Simulation summary

r²SCAN predicts that MgCu4Zn8 (I4/m) has an ωp of 7.84 eV, a Fermi-surface rms average of vF of 12.3 ×10⁵ m/s, a figure of merit ρ0λ of 10.1 ×10⁻¹⁶ Ω m², a lowest free-carrier plasma energy of 7.78 eV, a maximum plasma frequency of 7.87 eV and a ρ0λ along the best axis of 10.1 ×10⁻¹⁶ Ω m².